DFT results

## In4SnBi (space group Pmma)
r2SCAN results
unscreened plasma energy of free electrons: 6.38 eV
least unscreened plasma energy over polarisations: 5.27 eV
lowest plasmon: 12.01 eV
plasmonic quality −ε1/ε2 at 633 nm: 1.1
sunlight absorbed by an opaque piece: 17 %
daylight through a 10 nm film: 13 %

## GeNi3Zn2 (space group P-3m1, no. 164)
r2SCAN results
unscreened plasma energy of free electrons: 6.57 eV
least unscreened plasma energy over polarisations: 6.33 eV
lowest plasmon: 17.79 eV
plasmonic quality −ε1/ε2 at 633 nm: 0.23
sunlight absorbed by an opaque piece: 40 %
daylight through a 10 nm film: 39 %